## PtNiFe$_{2}$ (P4/mmm)
r²SCAN results
E$_{f}$: -0.25 eV per atom